TiAl (P4/nmm, No. 129), -1.5% uniaxial deformation along [100], cell otherwise fixed
functional: r²SCAN
mean nearest-neighbor separation: 2.789 angstrom
minimum distance from Al to its nearest neighbors: 2.789 angstrom
longest Al bond length in the first coordination shell: 2.831 angstrom

Mg6SnZnSe8 (C2/m, No. 12), (001) biaxial strain, ε = -1%
functional: GGA-PBE
volume per atom: 21.4 Å³ per atom

Na2CoAlO4 (C2/m, No. 12)
functional: PET-MAD-S 1.6 (machine-learned potential)
volume per atom: 9.3 Å³ per atom

ZrNbO4 (P-4m2)
functional: GGA-PBE
volume per atom: 11.1 Å³ per atom

ordered Hf0.5Zr0.5O2 (Pmmn, No. 59), under 8 GPa
functional: PBE0@PBE
calculated Eg^dir: 7.024 eV

In4AlSbAs6 (C222, No. 21)
functional: GGA-PBE
volume per atom: 29.3 Å³ per atom

Zr6Mn6CuZn16 (Fm-3m, No. 225)
functional: GGA-PBE
ΔHf: -0.12 eV per atom

ordered Sn0.5GeSi1.5N4 (Pm, No. 6), (001) biaxial strain, ε∥ = +3.6%, ε⊥ = 0
functional: GGA-PBEsol
remark: doubtful
hole effective mass (harmonic mean over directions): 1.254 mₑ
energy relative to the unstrained structure: 33.92 meV per atom

LiTiO3 (P4mm)
functional: r2SCAN+rVV10
ΔHf: -2.47 eV per atom

VPtTe4 (P2/m, No. 10), (001) biaxial strain, ε∥ = -3%, ε⊥ = 0
functional: PBE+D3(BJ)
calculated bandgap energy: 0.00 eV

cubic perovskite BaMoO3, under 6 GPa
functional: r²SCAN
remark: without LO-TO splitting
highest Γ-point phonon frequency: 581 cm⁻¹

ordered BaZr0.5Ti0.5O3 (Fm-3m, No. 225)
functional: GGA-PBE
volume per atom: 14.0 Å³ per atom

beta-Mg3As2 (P-3m1)
functional: vdW-DF-C09
calculated bandgap energy: 0.92 eV
lab value: Mg3As2 (cubic, Ia-3): band gap 2.6 eV

ordered In0.5Ga0.5N (P3m1, No. 156), (0001) biaxial strain, ε = +2%
functional: SevenNet-l3i5 (machine-learned potential)
energy relative to the unstrained structure: 9.396 meV per atom
avg. in-plane stress (+ = tension): 5.241 GPa

ordered Sn0.5Si0.5O2 (P-421m, No. 113)
functional: rigid-ion Morse (force field)
second-order elastic constant C44: 95.57 GPa
VRH Poisson's ratio: 0.290
longitudinal acoustic velocity (polycrystalline average): 8.441 km s⁻¹
aggregate shear-wave velocity VS: 4.591 km s⁻¹
θD from the mean sound velocity: 705.9 K

PdCdGa4Bi4 (C222, No. 21), under 4.5 GPa
functional: BLYP
volume per atom: 26.7 Å³ per atom